r2SCAN gives ScTi2NiIr2Al3 (Amm2, No. 38) an unscreened Drude ħω_p of 2.33 eV, a lowest principal unscreened plasma frequency of 1.71 eV, a lowest plasmon energy of 16.24 eV, a total solar absorptance of an opaque surface of 43 %, a VLT (10 nm film) of 20 % and a spectral width of the hyperbolic regime of 0.00 eV. r2SCAN gives Zr2Cu2Zn15 (R-3m) an unscreened Drude ħω_p of 4.01 eV, a lowest principal unscreened plasma frequency of 3.96 eV, a lowest plasmon energy of 13.56 eV, a total solar absorptance of an opaque surface of 41 %, a VLT (10 nm film) of 24 % and a spectral width of the hyperbolic regime of 0.00 eV.